PBE+D3(BJ) gives GeMoAs2F4 (Amm2, No. 38) a formation energy of -1.11 eV/atom.

DFT (PBE) predicts that Ti2TaWRu4 intermetallic (P4/mmm, No. 123) has a formation energy of -0.35 eV/atom.